{"formula": "step CH₃CH₂OH* → CH₃CH₂O* + H* on COD-precovered Ru(0001) (1.3 COD/nm²)", "case": "1.59 nm² cell, cod: 1,5-cyclooctadiene", "xc": "optB88-vdW//rev-vdW-DF2", "remark": "the same calculation in rev-vdW-DF2 missed its lab check on clean surfaces' barriers; it binds differently on the clean surface; the clean surface's cell may differ in width", "ΔΔE_TS (covered − clean, each vs. gas phase) [eV]": 0.00}
{"formula": "decomposition of adsorbed RhCl(CO)₂ to adsorbed RhCl(CO) and CO over Al/Rh-terminated RhAl(110) with 15.8 preadsorbed rhodium atoms per square nanometer", "case": "1.01 nm² cell", "xc": "optB88-vdW//rev-vdW-DF2", "remark": "the same calculation in rev-vdW-DF2 missed its lab check on clean surfaces' barriers; the surface itself rearranges; the clean surface's value is doubtful", "ΔΔE_TS (covered − clean, each vs. gas phase) [eV]": -0.70}
{"formula": "reaction Rh(C2H4)2(Cp)* → Rh(C2H4)2* + (Cp)* on Rh(111) precovered with 5.1 O per nm²", "case": "1.57 nm² cell", "xc": "rev-vdW-DF2", "remark": "this method missed its lab check on clean surfaces' barriers; the clean surface's value is doubtful; only an estimate, as no saddle converged", "ΔΔE_TS (covered − clean, each vs. gas phase) [eV]": 0.53}
{"formula": "reaction chd* → cyclo[CH2CHCHCHCHCH]* + H* on Ir(111) precovered with 3.1 acac per nm²", "case": "1.61 nm² cell, acac: acetylacetonate, chd: 1,3-cyclohexadiene", "xc": "optB88-vdW//rev-vdW-DF2", "remark": "the same calculation in rev-vdW-DF2 missed its lab check on clean surfaces' barriers; the layer has a lower arrangement that the search missed; the layer rearranges into a higher form than its reference, and a lower one may exist; the search may have missed a lower arrangement of the layer; it binds differently on the clean surface; the clean surface's cell may differ in width", "ΔΔE_TS (covered − clean, each vs. gas phase) [eV]": 2.56}
{"formula": "reaction CH3* → CH2* + H* on Si-terminated C54-TiSi2(111) precovered with 10.3 CH3 per nm²", "case": "1.36 nm² cell", "xc": "optB88-vdW//rev-vdW-DF2", "remark": "the same calculation in rev-vdW-DF2 missed its lab check on clean surfaces' barriers; the layer has a lower arrangement that the search missed; the surface itself rearranges; counts from the reactant's rearranged layer; may include a further rebuilding of the surface", "ΔΔE_TS (covered − clean, each vs. gas phase) [eV]": 0.83}
{"formula": "elementary step CH₃OH* → CH₂OH* + H* on C₆H₆-covered Mo(110) with 1.7 preadsorbed C₆H₆ per nm²", "case": "1.75 nm² cell", "xc": "r2SCAN+rVV10//rev-vdW-DF2", "remark": "the same calculation in rev-vdW-DF2 missed its lab check on clean surfaces' barriers; the clean surface's cell may differ in width", "ΔΔE_TS (covered − clean, each vs. gas phase) [eV]": 0.07}
{"formula": "H₂* → 2 H* on the (111) facet of CoSi₂, Si-terminated and precovered with 9.9 Cl per nm²", "case": "1.12 nm² cell", "xc": "optB88-vdW//rev-vdW-DF2", "remark": "the same calculation in rev-vdW-DF2 missed its lab check on clean surfaces' barriers; the layer has a lower arrangement that the search missed; the barrier may be too high, as the path starts above the reactants' lowest state; the surface itself rearranges; counts from the reactant's rearranged layer; the top may be too high, as its layer is in a higher form than the reactant's; may include a further rebuilding of the surface; DFT didn't follow the whole path; the clean surface's value is doubtful", "ΔΔE_TS (covered − clean, each vs. gas phase) [eV]": 0.98}
{"formula": "C₂H₂(ads) → CHC(ads) + H(ads) on Ni-terminated δ-Ni₂Si(100) (axes b < a < c), Si-precovered at 19.1 nm⁻²", "case": "1.05 nm² cell", "xc": "optB88-vdW//rev-vdW-DF2", "remark": "the same calculation in rev-vdW-DF2 missed its lab check on clean surfaces' barriers; the surface itself rearranges; only an estimate, as no saddle converged", "ΔΔE_TS (covered − clean, each vs. gas phase) [eV]": -0.28}
{"formula": "reaction Cu(P(CH3)3)(acac)* → Cu(CH3C(O)CHC(CH2)O)(P(CH3)3)* + H* on Al-terminated θ-CuAl2(001) precovered with 15.9 Al per nm²", "case": "1.83 nm² cell, acac: acetylacetonate", "xc": "r2SCAN+rVV10//rev-vdW-DF2", "remark": "the same calculation in rev-vdW-DF2 missed its lab check on clean surfaces' barriers; the surface itself rearranges; the clean surface was searched harder than the layer; it binds differently on the clean surface", "ΔΔE_TS (covered − clean, each vs. gas phase) [eV]": 0.19}
{"formula": "dissociation of adsorbed SiH₃ into adsorbed SiH₂ and adsorbed H on the Si-terminated (011) surface of IrSi (b < a < c setting) precovered with 15.3 Si per nm²", "case": "1.57 nm² cell", "xc": "r2SCAN+rVV10//rev-vdW-DF2", "remark": "the same calculation in rev-vdW-DF2 missed its lab check on clean surfaces' barriers; the layer is metastable; the clean surface's value is doubtful", "ΔΔE_TS (covered − clean, each vs. gas phase) [eV]": 1.01}
{"formula": "SiH₃Cl* → SiH₃* + Cl* on a RuSi(110) slab (CsCl type, Ru/Si-terminated) with a preadsorbed Si coverage of 14.4 nm⁻²", "case": "0.97 nm² cell", "xc": "optB88-vdW//rev-vdW-DF2", "remark": "the same calculation in rev-vdW-DF2 missed its lab check on clean surfaces' barriers; it binds differently on the clean surface", "ΔΔE_TS (covered − clean, each vs. gas phase) [eV]": 1.18}
{"formula": "surface AlH(CH₃)₂ splitting into AlH(CH₃) and CH₃, all adsorbed, on Al/Ir-terminated IrAl(110) precovered with 2.9 PF₃ per nm²", "case": "1.02 nm² cell", "xc": "rev-vdW-DF2", "remark": "this method missed its lab check on clean surfaces' barriers; the layer rearranges into a higher form than its reference, and a lower one may exist; the clean surface was searched harder than the layer", "ΔΔE_TS (covered − clean, each vs. gas phase) [eV]": 0.26}
{"formula": "reaction Ru(C6H6)(chd)* → Ru(cyclo[CH2CHCHCHCHCH])(C6H6)* + H* on Al-terminated RuAl(100) precovered with 6.2 CH3 per nm²", "case": "1.61 nm² cell, chd: 1,3-cyclohexadiene", "xc": "RPBE//rev-vdW-DF2", "ΔΔE_TS (covered − clean, each vs. gas phase) [eV]": 0.21}
{"formula": "the reaction Si3H8* → SiH3SiH2SiH2* + H* on Si-terminated tetragonal MoSi2(112) precovered with 2.4 (CH3)3CN per nm²", "case": "1.65 nm² cell", "xc": "RPBE//rev-vdW-DF2", "remark": "the clean surface's cell may differ in width", "ΔΔE_TS (covered − clean, each vs. gas phase) [eV]": 0.93}
{"formula": "SiH₃N(CH₃)₂* → SiH₂N(CH₃)₂* + H* on Si-terminated PtSi(011) (b < a < c) with 17.7 Pt nm⁻² preadsorbed", "case": "1.58 nm² cell", "xc": "RPBE//rev-vdW-DF2", "remark": "the saddle has no imaginary mode on a rigid slab; it binds differently on the clean surface", "ΔΔE_TS (covered − clean, each vs. gas phase) [eV]": -0.29}
{"formula": "MoCl₃–Cl bond-breaking step MoCl₄* → MoCl₃* + Cl* on Si-terminated Mo₃Si(110) with 7.4 CH₃ nm⁻² preadsorbed", "case": "1.35 nm² cell", "xc": "r2SCAN+rVV10//rev-vdW-DF2", "remark": "the same calculation in rev-vdW-DF2 missed its lab check on clean surfaces' barriers; the layer has a lower arrangement that the search missed; the layer rearranges into a higher form than its reference, and a lower one may exist; it binds differently on the clean surface", "ΔΔE_TS (covered − clean, each vs. gas phase) [eV]": 3.70}
{"formula": "elementary step Al(CH₃)₃* → Al(CH₃)₂* + CH₃* over the Al termination of Al₃Ta(110) in the presence of preadsorbed chlorine (8.6 atoms/nm²)", "case": "1.4 nm² cell", "xc": "optB88-vdW//rev-vdW-DF2", "remark": "the same calculation in rev-vdW-DF2 missed its lab check on clean surfaces' barriers; the layer has a lower arrangement that the search missed; the surface itself rearranges; counts from the reactant's rearranged layer; the top may be too high, as its layer is in a higher form than the reactant's; may include a further rebuilding of the surface; the clean surface was searched harder than the layer; only an estimate, as no saddle converged; it binds differently on the clean surface; the clean surface's value is doubtful", "ΔΔE_TS (covered − clean, each vs. gas phase) [eV]": 0.97}
{"formula": "splitting of surface-bound Si₂H₆ into adsorbed SiH₃SiH₂ and one hydrogen adatom on the silicon-terminated (101̄2) face of TaSi₂ precovered with 7.9 bromine atoms per square nanometer", "case": "1.53 nm² cell", "xc": "RPBE//rev-vdW-DF2", "remark": "the layer has a lower arrangement that the search missed; the saddle has no imaginary mode on a rigid slab; the surface itself rearranges; the layer rearranges into a higher form than its reference, and a lower one may exist; may include a further rebuilding of the surface; DFT didn't follow the whole path; it binds differently on the clean surface; the clean surface's value is doubtful", "ΔΔE_TS (covered − clean, each vs. gas phase) [eV]": 2.42}
{"formula": "elementary step Ni(CH₂CHCH₂)₂* → Ni(CH₂CHCH₂)* + CH₂CHCH₂* over the Si termination of NiSi₂(111) in the presence of preadsorbed nickel (15.6 atoms/nm²)", "case": "1.15 nm² cell", "xc": "optB88-vdW//rev-vdW-DF2", "remark": "the same calculation in rev-vdW-DF2 missed its lab check on clean surfaces' barriers; an earlier saddle may be higher; it binds differently on the clean surface; the top lies below the separated reactants or products", "ΔΔE_TS (covered − clean, each vs. gas phase) [eV]": 0.46}
{"formula": "reaction TiI4* → TiI3* + I* on Al-terminated γ-TiAl(110) precovered with 8.8 CH3 per nm²", "case": "1.37 nm² cell", "xc": "optB88-vdW//rev-vdW-DF2", "remark": "the same calculation in rev-vdW-DF2 missed its lab check on clean surfaces' barriers; the layer has a lower arrangement that the search missed; the surface itself rearranges; counts from the reactant's rearranged layer; the search may have missed a lower arrangement of the layer; may include a further rebuilding of the surface; the layer is metastable; it binds differently on the clean surface; DFT didn't follow the whole path; the clean surface's value is doubtful", "ΔΔE_TS (covered − clean, each vs. gas phase) [eV]": 0.54}
{"formula": "reaction Ni(dmap)2* → Ni(CH3N(CH3)CH2C(CH3)O)(dmap)* + H* on Ni/Si-terminated NiSi(111) precovered with 7.8 Ni per nm²", "case": "1.54 nm² cell, dmap: 1-dimethylamino-2-propoxide", "xc": "RPBE//rev-vdW-DF2", "remark": "the barrier may be too high, as the path starts above the reactants' lowest state; the clean surface was searched harder than the layer; it binds differently on the clean surface", "ΔΔE_TS (covered − clean, each vs. gas phase) [eV]": 1.11}